Simulation summary

Q: What does GGA-PBEsol give for VTa2Nb2 (C2/m) (remark: without LO-TO splitting)?
A: The highest Γ-point phonon frequency is 197 cm-1.

Task: estimate the GGA-PBEsol result for ordered Sr2PBr0.5I0.5 (R-3m).
Answer: enthalpy of formation -1.59 eV per atom

Task: estimate the r2SCAN meta-GGA result for YAg4In (F-43m) (remark: doubtful: the average over energy may be far from the value at the Fermi level itself, and can even change the other way).
Answer: density of states within about 0.2 eV of the Fermi energy 0.147 states/eV per atom

Task: estimate the HSE06 hybrid DFT result for Sr2HgO3 (R-3m).
Answer: calculated Eg (direct) 3.833 eV

Task: estimate the BLYP result for La2Co4Ge3As (Amm2).
Answer: density of states within about 0.2 eV of the Fermi energy 0.734 states/eV per atom, spin polarization near the Fermi level 21.32 % and largest local spin magnetic moment μ_spin 0.657 Bohr magnetons

Q: What does MEAM (force field) give for B2 NiMn (Pm-3m) (+4.5% uniaxial strain along [001], other dimensions held)?
A: The E(ε) − E(0) is 5.514 meV per atom and the uniaxial stress σ (positive in tension) is 2.884 GPa.

Task: estimate the GGA-PBEsol result for Ga2Al2In3P7 (Imm2).
Answer: enthalpy of formation -0.36 eV per atom

Task: estimate the HSE06 hybrid DFT result for AgLiHgSiS4 (I-4) (on the lattice of AgLiHgSiSe4) (remark: without LO-TO splitting).
Answer: highest Γ-point phonon frequency 466 cm-1

Task: estimate the GGA-PBEsol result for Li3H3As2 (Pm).
Answer: orientationally averaged effective hole mass (harmonic average) 0.540 m_0

Task: estimate the PET-OMAD-S+D3(BJ) (machine-learned potential) result for ordered AlAs0.6Sb0.4 (I-4m2).
Answer: enthalpy of formation -0.21 eV per atom

Task: estimate the rVV10 result for ordered SnW0.5Mo0.5S4 (P3m1).
Answer: mean atomic volume 20.8 Å3/atom

Task: estimate the GGA-PBEsol result for TaNbN2 (P31m).
Answer: mean atomic volume 11.2 Å3/atom

Q: What does HSE06 hybrid DFT give for RhPd5 (P4/mmm) (-3% biaxial strain in the (100) plane) (remark: without LO-TO splitting)?
A: The highest Γ-point phonon frequency is 244 cm-1.

Q: What does LDA (VWN) give for Nb2AlSb3 (P-4m2)?
A: The density of states within about 0.2 eV of the Fermi energy is 0.270 states/eV per atom.

Task: estimate the HSE06+D3(BJ) result for ScHBrI (R3m).
Answer: mean atomic volume 20.3 Å3/atom

Q: What does GGA-PBEsol give for Cs4AuCuAs2 (C2/m)?
A: The enthalpy of formation is -0.40 eV per atom.